With PBE0, we obtain for TlLu(CO<sub>3</sub>)<sub>2</sub> (space group No. 148) a net moment of 0.00 μB per atom.
With r2SCAN+rVV10, we obtain for Be<sub>11</sub>C<sub>4</sub>N<sub>2</sub> (space group No. 156) a net moment of 0.00 μB per atom.
With r2SCAN+U+rVV10, we obtain for CrNbO<sub>4</sub> (space group No. 65) a net moment of 0.00 μB per atom.
Calculations on CsIr2SnAs (space group I4mm) with r2SCAN yield a net moment of 0.00 μB per atom.
Calculations on TlAg<sub>5</sub>Se<sub>3</sub> (space group No. 125) with r2SCAN+rVV10 yield a net moment of 0.00 μB per atom.
With r2SCAN, we obtain for OsOF<sub>3</sub> (space group No. 9) a net moment of 0.00 μB per atom.
With PBE, we obtain for CeNi<sub>2</sub>Pt<sub>3</sub> (space group No. 191) a net moment of 0.05 μB per atom.
Calculations on Li<sub>4</sub>TiO<sub>4</sub> (space group No. 42) with r2SCANh yield a net moment of 0.00 μB per atom.
Calculations on MoReN (space group P63mc) with r2SCAN yield a net moment of 0.00 μB per atom.
Calculations on Li3Fe13Co4 (space group I4/mcm) with r2SCAN yield a net moment of 2.07 μB per atom.
Calculations on Pt2SeBr2 (space group C2/c) with r2SCAN+rVV10 yield a net moment of 0.00 μB per atom.
Calculations on Na<sub>2</sub>NiVF<sub>7</sub> (space group No. 74) with r2SCAN (remark: the magnetic order is undecided) yield a net moment of 0.00 μB per atom.